DFT results

r2SCAN run on IrRh2Pt in R-3m, (10-10) surface, 7.8 Å film finished: average nearest-neighbor distance = 2.630 Å, slab thickness d between the centres of the outermost atoms = 6.927 Å, shortest interatomic distance = 2.584 Å
PBEsol run on MoCrC in P3m1, (11-20) surface, 4.4 Å film finished: average nearest-neighbor distance = 1.951 Å, slab thickness d between the centres of the outermost atoms = 3.108 Å, shortest interatomic distance = 1.879 Å
PBEsol run on LaIrGeN, (100) film, about 10 Å thick (on the ordered crystal's own axes), with Pd for the outermost Ir finished: average nearest-neighbor distance = 2.117 Å, separation of the outermost nuclei along the surface normal = 8.350 Å, distance from a substituted site to the nearest host atom in the film = 2.368 Å
HSE06 run on Cs₃AgF₄ in Immm, (100) surface plane, 6.0 Å thick finished: average nearest-neighbor distance = 2.515 Å, slab thickness d between the centres of the outermost atoms = 4.712 Å, shortest interatomic distance = 2.324 Å
r2SCAN run on PtAg₂Cu₄ in R3m, (112̄0) surface plane, 4.1 Å thick finished: average nearest-neighbor distance = 2.512 Å, slab thickness d between the centres of the outermost atoms = 2.922 Å, shortest interatomic distance = 2.323 Å
r2SCAN run on SrRh2Sn2 in I4/mmm, (101) surface, 12.3 Å film finished: average nearest-neighbor distance = 2.715 Å, slab thickness d between the centres of the outermost atoms = 11.69 Å, shortest interatomic distance = 2.500 Å
PBEsol run on DyCd₂ in P6/mmm, (112̄0) surface plane, 4.9 Å thick finished: average nearest-neighbor distance = 3.045 Å, slab thickness d between the centres of the outermost atoms = 2.837 Å, shortest interatomic distance = 2.981 Å
PBEsol run on La, thin film exposing the (0001) face, ~15 Å thick, outermost La replaced by Ce finished: average nearest-neighbor distance = 3.479 Å, separation of the outermost nuclei along the surface normal = 11.54 Å, distance from a substituted site to the nearest host atom in the film = 3.434 Å
r2SCAN run on BaAuGa in P2₁3, (001) surface plane, 10.4 Å thick finished: average nearest-neighbor distance = 2.759 Å, slab thickness d between the centres of the outermost atoms = 8.739 Å, shortest interatomic distance = 2.492 Å
PBEsol run on HfVAu₄ in P4/mmm, (110) surface plane, 7.4 Å thick finished: average nearest-neighbor distance = 2.775 Å, slab thickness d between the centres of the outermost atoms = 4.963 Å, shortest interatomic distance = 2.679 Å
r2SCAN run on Ti₂C in Pnma, (100) surface plane, 9.9 Å thick finished: average nearest-neighbor distance = 2.092 Å, slab thickness d between the centres of the outermost atoms = 8.989 Å, shortest interatomic distance = 2.026 Å
r2SCAN run on ScPdGa in Pnma, (001) surface, 3.7 Å film finished: average nearest-neighbor distance = 2.620 Å, slab thickness d between the centres of the outermost atoms = 2.446 Å, shortest interatomic distance = 2.459 Å
r2SCAN run on BaMgAu₂Zn in I4̄m2, (100) surface plane, 6.5 Å thick finished: average nearest-neighbor distance = 2.815 Å, slab thickness d between the centres of the outermost atoms = 4.282 Å, shortest interatomic distance = 2.658 Å
r2SCAN run on ZrNiAuAl in P3̄m1, (101̄0) surface plane, 14.7 Å thick finished: average nearest-neighbor distance = 2.537 Å, slab thickness d between the centres of the outermost atoms = 13.51 Å, shortest interatomic distance = 2.436 Å
r2SCAN run on MnRh6Al5 in Cmmm, (010) surface, 6.3 Å film finished: average nearest-neighbor distance = 2.553 Å, slab thickness d between the centres of the outermost atoms = 4.310 Å, shortest interatomic distance = 2.528 Å
PBEsol run on TaWAu, (100) film, about 8 Å thick, with Pt for the outermost Au finished: average nearest-neighbor distance = 2.671 Å, separation of the outermost nuclei along the surface normal = 6.644 Å, distance from a substituted site to the nearest host atom in the film = 2.562 Å
PBEsol run on YMnFeGe2, (100) film, about 8 Å thick, with Cu for the outermost Mn finished: average nearest-neighbor distance = 2.452 Å, separation of the outermost nuclei along the surface normal = 6.312 Å, distance from a substituted site to the nearest host atom in the film = 2.307 Å
HSE06 run on Ga4AlP4As in I-4m2, (100) surface, 3.9 Å film finished: average nearest-neighbor distance = 2.296 Å, slab thickness d between the centres of the outermost atoms = 7.155 Å, shortest interatomic distance = 2.277 Å
r2SCAN run on Ti2Si in P63/mmc, (10-10) surface, 11.4 Å film finished: average nearest-neighbor distance = 2.568 Å, slab thickness d between the centres of the outermost atoms = 10.24 Å, shortest interatomic distance = 2.525 Å
r2SCAN run on ZrTi2C3 in I4/mmm, (100) surface, 9.4 Å film finished: average nearest-neighbor distance = 2.122 Å, slab thickness d between the centres of the outermost atoms = 7.992 Å, shortest interatomic distance = 2.047 Å
r2SCAN run on Ti₃Ir₂NiIn₂Al in Amm2, (010) surface plane, 6.3 Å thick finished: average nearest-neighbor distance = 2.545 Å, slab thickness d between the centres of the outermost atoms = 4.456 Å, shortest interatomic distance = 2.370 Å
r2SCAN run on Zr₂TiGa₂ in P4/mbm, (100) surface plane, 7.0 Å thick finished: average nearest-neighbor distance = 2.686 Å, slab thickness d between the centres of the outermost atoms = 5.600 Å, shortest interatomic distance = 2.581 Å
r2SCAN run on Ni₂GeSi in P2₁/m, (001) surface plane, 5.7 Å thick finished: average nearest-neighbor distance = 2.281 Å, slab thickness d between the centres of the outermost atoms = 4.527 Å, shortest interatomic distance = 2.250 Å
r2SCAN+rVV10 run on SnGeTe₃ in P3̄1m, free-standing 2D crystal, thickness of 3 layers finished: average nearest-neighbor distance = 2.648 Å, separation of the outermost nuclei along the surface normal = 18.42 Å, average interlayer spacing = 7.209 Å